Computed values

r2SCAN gives a free-standing 1.3 nm thick (0001) film of NTa (space group P-6m2) (9 atomic planes, Ta termination on each side, ordered N adsorption on the top surface at 6.7 atoms nm⁻²) (remark: not checked against measurements; for the clean film: magnetic here, unlike the bulk, perhaps spuriously; for the clean film: not relaxed again in its lowest spin state) an energy of adsorption per nitrogen atom from 1/2 N2, negative when bound, neglecting zero-point vibrations of -2.58 eV.
RPBE on rescaled r2SCAN geometries predicts that a free-standing 0.71 nm thick (111) film of Ag (space group Fm-3m) (3 layers of atoms, upper face decorated with ordered nitrogen adatoms at an areal density of 6.9 nm⁻²) (remark: not checked against measurements) has an energy of adsorption per nitrogen atom from 1/2 N2, negative when bound, neglecting zero-point vibrations of 3.42 eV.